Crystal	Case	Functional	Remark	Result
wurtzite GaN (0001) slab model (space group P63mc, 7 cation layers, no substrate)	3 H⁺ on the negative surface balanced by as many OH⁻ on the positive surface, adsorbed in a 35 Å² (2×2) cell	r2SCAN+rVV10	not checked against measurements	⟨M–O⟩ bond length of 3-coordinated O at the positive polar (P⁺) termination 1.99 Å; ⟨q_Bader⟩ of O_3c at the positive polar surface -1.30 e; ⟨M–O⟩ bond length of 4-coordinated O at the positive polar (P⁺) termination 2.06 Å; ⟨q_Bader⟩ of O_4c at the positive polar surface -1.32 e
slab model of the cubic ZrO₂ (110) surface (Fm-3m, free-standing, 8 cation layers)	3 H₂O(ads) per side per cell, cell area 36 Å²	r2SCAN+rVV10	not checked against measurements; the film left that phase as it relaxed, and what it became depends on the search; some molecules are loosely bound and turn easily; sensitive to the arrangement of H	mean cation–O bond length for 3-coordinate O on the higher-vacuum-level side 2.08 Å; ⟨q_Bader⟩ of O bound to 3 cations at the higher-E_vac surface -1.32 e; average bond length of OH bonded to 1 cation on the surface with the higher vacuum level 2.02 Å; atoms-in-molecules (AIM) charge averaged over OH species bonded to 1 cation on the face with the higher-lying vacuum level -0.67 e; mean bond length of OH with 2 nearest-neighbour cations at the face of higher vacuum energy 2.20 Å; average Bader charge of OH bonded to 2 cations on the surface with the higher vacuum level -0.70 e
a free-standing (101) film of 6 cation layers cut from rutile (P42/mnm) GeO2	2×1 cell, with 2 NH3 taken up on each face per 46 Å² cell	r2SCAN+rVV10	not checked against measurements	⟨M–O⟩ bond length of 3-coordinated surface O atoms 1.93 Å; avg. Bader charge of surface O (CN = 3) -1.28 e; average bond length d_avg between surface OH and its 1 coordinating cation 1.83 Å; mean QTAIM charge of surface OH with 1 nearest-neighbour cation -0.65 e